First-principles data

compound & theory & remark & ΔE_TS for permeation (vs. free gas) [eV] & permeation barrier height E(TS) − E(physisorbed) [eV] \\
\hline
one O2 molecule on suspended graphene containing a double vacancy whose 4 edge atoms are replaced by N & RPBE-D3(0) on r2SCAN+rVV10 geometries & r2SCAN+rVV10 missed its lab check on the few such cases measured; the gas bonds to the opening on its way, and may stay there; the molecule splits and forms again on the way; the molecule can also react with the sheet; partly strain, at r2SCAN+rVV10's lattice constant & 2.73 & 2.84 \\